We ran r2SCAN meta-GGA on the point defect S_C in 211 MAX phase AlZr2C (1 in 8) and found that its lattice constant a is 3.351 Å, its length of lattice vector c is 14.52 Å, its average distance from the impurity site to the 6 nearest atoms is 2.445 Å and its change in cell volume per atom is 1.428 %.